Computed values

Formula	Symmetry	Case	Method	Density of states within about 0.4 eV of the Fermi level [states/eV per atom]
CoAu2Cu3Sn6	P3m1	Cd substituting for Cu (next to 1 Co, 1 Cu and 6 Sn), 1 in 9	r²SCAN	0.418
A15 Mo<sub>3</sub>Al	#223	-	DFT-LDA	0.450